Calculated properties

formula, case, theory, remark, result
the gas-phase protolysis Ru(OH)2Cl2 + H2O → Ru(OH)3Cl + HCl, -, r2SCAN-D4//ωB97X-D3(BJ), the same calculation in ωB97M-V missed its lab check on transition metals' reaction enthalpies, reaction enthalpy at 298 K 15.6 kJ/mol
gas-phase ligand exchange Al(CH3CH(CH3)O)(CH3)2 + SiCl(CH3)3 → Al(CH3)2Cl + Si(CH3)3(OCH(CH3)2), -, CCSD(T)//ωB97X-D3(BJ), not checked against measurements, reaction enthalpy at 298 K -24.5 kJ/mol
gas-phase oxidative addition of N₂H₄ to Pt(CH₃)₂(CO) to form Pt(CH₃)₂(NH₂)₂(CO), -, r2SCAN-D4//ωB97X-D3(BJ), the same calculation in ωB97M-V missed its lab check on transition metals' reaction enthalpies, reaction enthalpy at 298 K -85.6 kJ/mol
the gas-phase abstraction Si(CH3)3(N(CH3)2) + Br → Si(CH3)3(N(CH2)(CH3)) + HBr, -, ωB97M-V//ωB97X-D3(BJ), -, reaction enthalpy at 298 K 19.0 kJ/mol; Gibbs energy of reaction at 100 °C and 1 bar 6.3 kJ/mol; Gibbs energy of reaction at 200 °C and 1 bar 2.5 kJ/mol; Gibbs energy of reaction at 300 °C and 1 bar -1.4 kJ/mol; Gibbs energy of reaction at 400 °C and 1 bar -5.4 kJ/mol
gas-phase formation of InH₂F and SiH₃F from InHF₂ and SiH₄ via ligand exchange, -, CCSD(T)//ωB97X-D3(BJ), not checked against measurements, reaction enthalpy at 298 K -68.7 kJ/mol
gas-phase oxidative-addition reaction [Ir(acac)(CO)] + H₂S → [IrH(acac)(SH)(CO)], acac: acetylacetonate, PW6B95-D3(BJ)//ωB97X-D3(BJ), the same calculation in ωB97M-V missed its lab check on transition metals' reaction enthalpies, reaction enthalpy at 298 K -194.7 kJ/mol
Rh(CH₂CHCH₂)₃ + PH₃ → Rh(CH₂CHCH₂)₂(PH₂) + CH₃CHCH₂ (gas-phase protonolysis), -, PW6B95-D3(BJ)//ωB97X-D3(BJ), the same calculation in ωB97M-V missed its lab check on transition metals' reaction enthalpies, reaction enthalpy at 298 K -21.5 kJ/mol
gas-phase metathesis of MoF₅ with SiH₃N(CH₃)₂ to form Mo(N(CH₃)₂)F₄ and SiH₃F, -, r2SCAN-D4//ωB97X-D3(BJ), not checked against measurements, reaction enthalpy at 298 K -128.3 kJ/mol
the gas-phase oxidative addition PtCl2(CO) + HF → PtHCl2F(CO), -, CCSD(T)//ωB97X-D3(BJ), "the same calculation in ωB97M-V missed its lab check on transition metals' reaction enthalpies; a species has a lower, rearranged form", reaction enthalpy at 298 K 62.9 kJ/mol
gas-phase formation of Ru(CH₃)₂Cl₂ and Al(CH₃)₂Cl from Ru(CH₃)Cl₃ and Al(CH₃)₃ via ligand exchange, -, CCSD(T)//ωB97X-D3(BJ), not checked against measurements; a ground state's spin is unsure, reaction enthalpy at 298 K -136.2 kJ/mol